Simulation summary

Calculations on the surface step CHCCHO* + O* → CHCCO* + OH* on the (111) face of copper with rev-vdW-DF2 (remark: not checked against measurements) yield a Δ_rE for separately adsorbed species of -0.20 eV.
With rev-vdW-DF2, we obtain for the reaction SiH2Br* → SiHBr* + H* on Si-terminated tetragonal MoSi2(112) (remark: not checked against measurements) a Δ_rE for separately adsorbed species of -0.36 eV.